First-principles data

1. Sr2Mg6RhIr (Fm-3m): r²SCAN electric field gradient Vzz at Ir 0.00 ×10²¹ V/m²
2. Ca2Pd4GaSb3 (P-4m2): r²SCAN electric field gradient Vzz at Ca 0.78 ×10²¹ V/m², quadrupole asymmetry parameter for calcium 0.76, absolute value of eQV_zz/h at the calcium nucleus 0.770 MHz, highest pure quadrupole resonance frequency of calcium 0.155 MHz, electric field gradient Vzz at Ga -4.53 ×10²¹ V/m², quadrupole asymmetry parameter for gallium 0.00
3. SrSn2F6 (C2/c): r²SCAN electric field gradient Vzz at Sr -5.17 ×10²¹ V/m², quadrupole asymmetry parameter for strontium 0.24, absolute value of eQV_zz/h at the strontium nucleus 38.1 MHz, highest pure quadrupole resonance frequency of strontium 6.32 MHz, electric field gradient Vzz at Sn -24.8 ×10²¹ V/m², quadrupole asymmetry parameter for tin 0.11
4. La2Cu4InGe3 (P-4m2): r²SCAN electric field gradient Vzz at La 6.30 ×10²¹ V/m², quadrupole asymmetry parameter for lanthanum 0.64, absolute value of eQV_zz/h at the lanthanum nucleus 31.4 MHz, highest pure quadrupole resonance frequency of lanthanum 6.43 MHz, electric field gradient Vzz at In -15.5 ×10²¹ V/m², quadrupole asymmetry parameter for indium 0.00
5. In4Sb3Se (I-42m): r2SCAN+rVV10 electric field gradient Vzz at In 8.81 ×10²¹ V/m², quadrupole asymmetry parameter for indium 0.02, absolute value of eQV_zz/h at the indium nucleus 165 MHz, highest pure quadrupole resonance frequency of indium 27.4 MHz, electric field gradient Vzz at Se -1.26 ×10²¹ V/m², quadrupole asymmetry parameter for selenium 0.00
6. Rh4Sn3Ge (Pm): r²SCAN electric field gradient Vzz at Ge 5.58 ×10²¹ V/m², quadrupole asymmetry parameter for germanium 0.38, absolute value of eQV_zz/h at the germanium nucleus 26.4 MHz, highest pure quadrupole resonance frequency of germanium 4.35 MHz
7. Ga2GeBi (I-42d): r2SCAN+rVV10 electric field gradient Vzz at Ga -6.29 ×10²¹ V/m², quadrupole asymmetry parameter for gallium 0.72, absolute value of eQV_zz/h at the gallium nucleus 26.0 MHz, highest pure quadrupole resonance frequency of gallium 14.1 MHz, electric field gradient Vzz at Ge -1.33 ×10²¹ V/m², quadrupole asymmetry parameter for germanium 0.00
8. CaLaFeMoO6 (Pc): r2SCAN+U electric field gradient Vzz at Ca -2.03 ×10²¹ V/m², quadrupole asymmetry parameter for calcium 0.31, absolute value of eQV_zz/h at the calcium nucleus 2.01 MHz, highest pure quadrupole resonance frequency of calcium 0.426 MHz, electric field gradient Vzz at La -10.2 ×10²¹ V/m², quadrupole asymmetry parameter for lanthanum 0.66
9. NiV2S4 (C2/m): r²SCAN electric field gradient Vzz at Ni -2.06 ×10²¹ V/m², quadrupole asymmetry parameter for nickel 0.10, absolute value of eQV_zz/h at the nickel nucleus 8.06 MHz, highest pure quadrupole resonance frequency of nickel 4.04 MHz, electric field gradient Vzz at V 1.48 ×10²¹ V/m², quadrupole asymmetry parameter for vanadium 0.95
10. Ag2MnAlTe4 (I-4): r2SCAN+rVV10 electric field gradient Vzz at Mn -0.90 ×10²¹ V/m², quadrupole asymmetry parameter for manganese 0.00, absolute value of eQV_zz/h at the manganese nucleus 7.19 MHz, highest pure quadrupole resonance frequency of manganese 2.16 MHz, electric field gradient Vzz at Al -0.14 ×10²¹ V/m², quadrupole asymmetry parameter for aluminum 0.00
11. Ag5Ge2Te7 (C2): r2SCAN+rVV10 electric field gradient Vzz at Ge 4.75 ×10²¹ V/m², quadrupole asymmetry parameter for germanium 0.12, absolute value of eQV_zz/h at the germanium nucleus 22.5 MHz, highest pure quadrupole resonance frequency of germanium 3.75 MHz
12. Sc2Fe3Ge (P63/mmc): r²SCAN electric field gradient Vzz at Ge -4.54 ×10²¹ V/m², quadrupole asymmetry parameter for germanium 0.00, absolute value of eQV_zz/h at the germanium nucleus 21.5 MHz, highest pure quadrupole resonance frequency of germanium 3.59 MHz